Simulation summary

HISS predicts that a 2D sheet of HfZrS2Se2 (space group P21/m, monoclinic) (2-layer-thick film) has an ionization energy of 6.81 eV.